Task: estimate the G0W0@r²SCAN result for ZnTiNb2O8 (space group C2/c) (gap: G0W0).
Answer: calculated least direct gap by G0W0, before the exciton 4.78 eV

Task: estimate the r²SCAN result for Mg2Ag6Sb (space group P4_2/mnm).
Answer: magnetic moment 0.00 μB/atom

Task: estimate the r²SCAN result for the (312) surface of MgCdSn2P4 (space group I-4) (remark: may be polar).
Answer: surface energy 0.88 J/m2

Q: What does r²SCAN give for Sb3Te2 (space group P-3m1)?
A: The plasma frequency along a is 0.66 eV, the plasma frequency along b is 0.66 eV and the plasma frequency along c is 0.40 eV.